Compound & Space group & System & Functional & Remark & Result \\
\hline
GeSi3O8 & No. 12 & uniaxial strain ε = -1% along [001] & PBEsol & - & harmonic average of the effective mass of holes over crystal directions 1.262 m₀; ΔE vs. the undeformed cell 0.786 meV atom⁻¹; uniaxial normal stress (compression negative) -2.653 GPa \\
magnesium zinc oxide (MgZn2O3) & No. 36 & (001) plane strained biaxially by -1.5% & PBE+D3(BJ) & doubtful & harmonic average of the effective mass of holes over crystal directions 0.761 m₀ \\
MoSSe & - & sheet, biaxial strain ε_∥ = +3% & vdW-DF-cx & - & harmonic average of the effective mass of holes over crystal directions 1.875 m₀; ΔE vs. the undeformed cell 25.35 meV atom⁻¹; mean normal membrane stress (tension positive) 4.208 N/m \\
Al2CS & No. 156 & (11-20) plane strained biaxially by -1.6% & PBEsol+D3 & doubtful & harmonic average of the effective mass of holes over crystal directions 0.531 m₀ \\
tungsten molybdenum sulfide (W3MoS8) & No. 187 & pressure: 3 GPa & r2SCAN & - & harmonic average of the effective mass of holes over crystal directions 0.559 m₀ \\
alpha-SnCN2H5I3 & No. 38 & - & mBJ & - & harmonic average of the effective mass of holes over crystal directions 0.142 m₀ \\
yttrium calcium selenide (Y2CaSe4) & No. 227 & - & PBE & - & harmonic average of the effective mass of holes over crystal directions 0.684 m₀ \\
lanthanum lead tantalum oxide (LaPb2TaO6) & No. 12 & (001) plane strained biaxially by +2.4% & PBE & - & harmonic average of the effective mass of holes over crystal directions 0.851 m₀ \\
B2NP & Cmm2 & - & PBE+D3(BJ) & - & harmonic average of the effective mass of holes over crystal directions 0.464 m₀ \\
InGaAlP3 & Cm & +1.6% biaxial strain in the (100) plane & PBEsol & - & harmonic average of the effective mass of holes over crystal directions 0.232 m₀; ΔE vs. the undeformed cell 5.372 meV atom⁻¹; mean in-plane stress (negative in compression) 2.489 GPa \\
Cd8SSe7 & No. 6 & - & PBE & - & harmonic average of the effective mass of holes over crystal directions 0.226 m₀ \\
potassium bismuth oxide (KBiO2) & No. 166 & - & r2SCAN & - & harmonic average of the effective mass of holes over crystal directions 2.220 m₀ \\
Mg2AsI & No. 160 & - & PBE+D3(BJ) & doubtful & harmonic average of the effective mass of holes over crystal directions 0.345 m₀ \\
Sn3SiO8 & No. 5 & - & r2SCAN & - & harmonic average of the effective mass of holes over crystal directions 2.248 m₀ \\
Na4SiCS6 & C2 & - & PBE & doubtful & harmonic average of the effective mass of holes over crystal directions 1.766 m₀ \\
Sn9Si3O16 & C222 & - & PBE & doubtful & harmonic average of the effective mass of holes over crystal directions 1.690 m₀ \\
Sr2OCl2 & No. 65 & - & LDA (VWN) & doubtful & harmonic average of the effective mass of holes over crystal directions 1.982 m₀ \\
SrSnO2 & P4mm & - & r2SCAN+rVV10 & doubtful & harmonic average of the effective mass of holes over crystal directions 0.571 m₀ \\
potassium zinc bismuth arsenide (K4ZnBiAs) & No. 160 & - & PBE & doubtful & harmonic average of the effective mass of holes over crystal directions 1.520 m₀ \\
ZrSiO4 & No. 115 & with the lattice vectors of ZrTiO4 & PBEsol & - & harmonic average of the effective mass of holes over crystal directions 0.655 m₀ \\
CsRbLiInCl6 & No. 216 & - & PBEsol & doubtful & harmonic average of the effective mass of holes over crystal directions 1.307 m₀ \\
pyrite-type MgTe2 & - & (111) plane strained biaxially by -1.5% & LDA & - & harmonic average of the effective mass of holes over crystal directions 0.479 m₀ \\
Cd3SSeTe & No. 9 & - & PBEsol & - & harmonic average of the effective mass of holes over crystal directions 0.148 m₀; E_rel (reference: Cm ordering, 71% unlike pairs) -0.435 meV atom⁻¹ \\
strontium hafnium titanium oxide (Sr2HfTiO6) & No. 25 & - & PBEsol & doubtful & harmonic average of the effective mass of holes over crystal directions 1.311 m₀ \\
WSeTe & - & sheet, biaxial strain ε_∥ = -2% & PBEsol & - & harmonic average of the effective mass of holes over crystal directions 0.610 m₀; ΔE vs. the undeformed cell 12.00 meV atom⁻¹; mean normal membrane stress (tension positive) -2.932 N/m \\
β-NaS & - & (11-20) plane strained biaxially by -3% & PBEsol & - & harmonic average of the effective mass of holes over crystal directions 0.823 m₀; ΔE vs. the undeformed cell 7.451 meV atom⁻¹; mean in-plane stress (negative in compression) -1.631 GPa \\
W4S7Se & No. 156 & (0001) plane strained biaxially by -1% & GFN1-xTB (tight binding) & - & harmonic average of the effective mass of holes over crystal directions 0.814 m₀; ΔE vs. the undeformed cell 2.575 meV atom⁻¹; mean in-plane stress (negative in compression) -2.440 GPa \\
defect chalcopyrite CdIn2Te4 & - & - & r2SCAN & - & harmonic average of the effective mass of holes over crystal directions 0.260 m₀ \\
Sr2HgB2O6 & No. 166 & - & PBEsol & doubtful & harmonic average of the effective mass of holes over crystal directions 1.249 m₀ \\
Li3SbS4 & No. 217 & - & r2SCAN & - & harmonic average of the effective mass of holes over crystal directions 0.751 m₀ \\
MgSiAs2O8 & Amm2 & +2% uniaxial strain along [010] & mBJ & doubtful & harmonic average of the effective mass of holes over crystal directions 3.528 m₀ \\
PbPN3 & No. 38 & - & PBE & - & harmonic average of the effective mass of holes over crystal directions 0.843 m₀ \\